Calculations on In5As3SO2 [#25] (under uniaxial strain of +1.6% in the [100] direction) with r²SCAN yield a calculated bandgap of 0.0 eV.